When a neutral vacancy on the zirconium sublattice (V_{Zr}) in ordered Hf0.5Zr0.5O2 (P-4m2) (24-atom cell, from the pure elements) is calculated with MACE-MPA-0 (machine-learned potential), the defect formation enthalpy ΔHf is 15.64 eV.
When the (110) surface of c-BN (5.1 Å film) is calculated with PBE0@PBE, the ionization potential (IP) is 7.77 eV.
We ran PBEsol on Mo3RuSi4 (P-6m2) and found that its mean atomic volume is 14.1 Å³/atom.
When CoAl2 (P-3m1) is calculated with PBEsol, the formation energy from the elements is -0.22 eV/atom.
We ran optB88-vdW on Zr3Au4Pb2 (P-62m) and found that its D(E) averaged from about 0.4 eV below to about 0.4 eV above EF is 0.522 states/eV per atom.
When the (110) surface of B2 CoFe (8.0 Å film) is calculated with PBE, the γ_surf is 2.32 J/m2.
In the lab, bulk LiNbO3 (R3c) shows an optical gap of 3.78 eV. We ran HSE06@PBE on the (11-20) surface of ferroelectric LiNbO3 (10.3 Å film) and found that its calculated Eg is 5.05 eV.
Experiment gives In (I4/mmm) a work function of 4.09 eV (polycrystal, photoelectric effect). When the (110) surface of In (I4/mmm) (7.3 Å film) is calculated with PBE, the electron work function is 4.04 eV.